First-principles data

TlGaTe2 in I4/mcm, tetragonal, (110) surface plane
functional: the study of adsorption in HSE06+D4 (starting from r²SCAN+rVV10's structures)
ΔE_ads(CO) at the HSE06-D4 level: -0.23 eV

K2ZnTe2 in Ibam, orthorhombic, (010) surface plane
functional: the study of adsorption in HSE06+D4 (starting from r²SCAN+rVV10's structures)
ΔE_ads(CO) at the HSE06-D4 level: -0.24 eV

SnSiTe3 in P-31m, trigonal, (0001) surface plane
functional: the study of adsorption in HSE06+D4 (starting from r²SCAN+rVV10's structures)
ΔE_ads(CO) at the HSE06-D4 level: -0.14 eV

vacancy-ordered double perovskite Cs2ZrCl6, (111) surface plane
functional: the study of adsorption in HSE06+D4 (starting from r²SCAN+rVV10's structures)
ΔE_ads(CO) at the HSE06-D4 level: -0.16 eV

HfPt2Zn in Pmmn, orthorhombic, (001) surface plane
functional: the study of adsorption in HSE06+D4 (starting from r²SCAN's structures)
ΔE_ads(CO) at the HSE06-D4 level: -1.20 eV